DFT results

zinc-blende cadmium sulfide was studied in GGA-PBE, where its total energy per atom referenced to the wurtzite (B4) structure equals 1.27 meV per atom.
Within LDA+SOC, GaInAs₂ (P4/mmm) is found to have a DOS within ~0.2 eV of EF of 0.385 states/eV per atom and an avg. Fermi velocity vF of 8.932 10⁵ m/s.